Computed values

reaction Mo(Cp)* + O* → Mo* + cyclo[CH(O)CHCHCHCH]* on Mo(111); harmonic transition-state theory on optB88-vdW//rev-vdW-DF2 (remark: the same calculation in rev-vdW-DF2 missed its lab check on barriers; a lower path, on which other bonds change too, may exist; only an estimate, as no saddle converged); log10 k_fwd (s⁻¹ per site, unit coverages) at 200 °C: -21.9; log10 k_fwd (s⁻¹ per site, unit coverages) at 300 °C: -15.9; log10 k_fwd (s⁻¹ per site, unit coverages) at 400 °C: -11.6; log10 of the reverse rate constant in s⁻¹ at 300 °C, per site at unit coverages: 2.0